DFT results

amorphous mixed oxide of indium, gallium and zinc in the atomic proportions 2:3:1, O atom (bonded to 1 In and 2 Ga; 2.79 Å from the defect) at an O vacancy holding one H (charge -1; as H on metal; the missing O was bonded to 1 In and 2 Ga; nearest metals Ga at 1.6 Å, Ga at 2.2 Å, In at 2.5 Å, Ga at 2.7 Å and Ga at 3.5 Å) by LAK on r²SCAN geometries (remark: such values missed their lab check; a learned potential made the glass; it may ionize in a larger cell; metals trap two of the electrons, and in HSE06 such forms are almost never as stable as charge +1) -> electric quadrupole coupling constant C_Q of the O-17 nucleus 3.46 MHz